Computed values

A (112̄0) slab of CdS₄TeZn₄ (R3m) (t_film = 4.0 Å) was studied in PBE+D3(BJ), where its E_vac − E_CBM equals 3.09 eV.

A (1 0 0) slab of Cd₂MgS₃ (Pmn2₁) (t_film = 4.1 Å) was studied in WC, where its E_vac − E_CBM equals 3.50 eV.

Within HSE06@PBE, a 2D sheet of GaInSSe (P3m1) (1-layer slab) is found to have an E_vac − E_CBM of 4.22 eV.

A (112̄0) slab of wurtzite Si₀.₅Ge₀.₅ (P6₃mc) (slab thickness 5.9 Å, H-passivated) was studied in PBE, where its E_vac − E_CBM equals 2.91 eV.

A (1 1 0) slab of GaNbO₄ (C2/m) (t_film = 3.6 Å) was studied in PBEsol, where its E_vac − E_CBM equals 4.11 eV.

Within LAK, a (0 0 1) slab of monoclinic HfO₂ (P2₁/c) (t_film = 7.8 Å) is found to have an E_vac − E_CBM of 2.92 eV. Measurements on HfO2 (phase not stated) find an electron affinity of 2.5 eV.

Within PBEsol, a (0 0 1) slab of FO₂RbS (P2₁/m) (t_film = 20.4 Å) is found to have an E_vac − E_CBM of 2.28 eV.

A (112̄0) slab of delafossite CuInO₂ (t_film = 6.7 Å) was studied in r2SCAN, where its E_vac − E_CBM equals 4.10 eV.